First-principles data

Formula & Symmetry & Case & Theory & Remark & Result \\
\hline
Ti7C3N4 & R3m & Zr substituting for Ti (site 6 of 7), 14.3% Zr & LDA & - & density of states within about 0.4 eV of the Fermi level 0.313 states/eV per atom \\
Nb₆InSn & #200 & neutral vacancy on the tin sublattice (V_Sn), calculated in a cell of 32 atoms & PBE & doubtful: the average over energy may be far from the value at the Fermi level itself, and can even change the other way & density of states within about 0.4 eV of the Fermi level 1.316 states/eV per atom \\
Hf₂TiNb₃N₆ & #156 & neutral vacancy on the nitrogen sublattice (V_N) (site 5 of 6), calculated in a cell of 48 atoms & r2SCAN & - & density of states within about 0.4 eV of the Fermi level 0.311 states/eV per atom \\
TiWRh₂ & #123 & molybdenum-for-tungsten substitution (Mo_W), dopant: Mo, 12.5% & r2SCAN & - & density of states within about 0.4 eV of the Fermi level 0.812 states/eV per atom \\
Ta₂Nb₂C₃ & #160 & neutral vacancy on the carbon sublattice (V_C) (next to 6 Ta), calculated in a cell of 28 atoms & PBEsol & - & density of states within about 0.4 eV of the Fermi level 0.423 states/eV per atom \\
TiSSe & #156 & neutral selenium interstitial (Seᵢ), calculated in a cell of 27 atoms & r2SCAN+rVV10 & - & density of states within about 0.4 eV of the Fermi level 0.367 states/eV per atom \\
ordered W₀.₇₅Mo₀.₂₅Si₂ & #65 & - & r2SCAN & - & density of states within about 0.4 eV of the Fermi level 0.095 states/eV per atom \\
SnSeTe & - & iodine-for-selenium substitution (I_Se) in a sheet, dopant: I, 25% & PBEsol & - & density of states within about 0.4 eV of the Fermi level 0.331 states/eV per atom \\
PtAgCu₂ & #25 & - & WC & - & density of states within about 0.4 eV of the Fermi level 0.406 states/eV per atom \\
Ir3Co7 & P3m1 & Ni substituting for Co (site 6 of 7), 14.3% Ni & LDA & doubtful: the run may have ended in a false, metastable or unconverged electronic or spin state & density of states within about 0.4 eV of the Fermi level 1.342 states/eV per atom; spin polarisation near the Fermi level -16.24 %; net spin moment of the cell 2.13 μB; largest spin moment on one atom 1.733 μB \\
SnAs & I4/mmm & - & r2SCAN & - & density of states within about 0.4 eV of the Fermi level 0.354 states/eV per atom \\
GaAl2 & C2/m & neutral Ga-on-Al antisite (next to 6 Al and 6 Ga), 36-atom cell & PBEsol & - & density of states within about 0.4 eV of the Fermi level 0.398 states/eV per atom \\
Ti₃CN₂ & #164 & neutral nitrogen interstitial (Nᵢ), calculated in a cell of 24 atoms & PBEsol & - & density of states within about 0.4 eV of the Fermi level 0.330 states/eV per atom \\
FeCo₂ & #164 & - & PBEsol & - & density of states within about 0.4 eV of the Fermi level 1.207 states/eV per atom; spin polarisation near the Fermi level -36.27 %; largest spin moment on one atom 2.275 μB \\
face-centered cubic gold & - & neutral oxygen interstitial (Oᵢ), calculated in a cell of 27 atoms & PBEsol & doubtful & density of states within about 0.4 eV of the Fermi level 0.243 states/eV per atom \\
Hf₅Ga₃ & #193 & neutral vacancy on the hafnium sublattice (V_Hf) (8-fold site), calculated in a cell of 32 atoms & PBE & doubtful: the average over energy may be far from the value at the Fermi level itself, and can even change the other way & density of states within about 0.4 eV of the Fermi level 0.745 states/eV per atom \\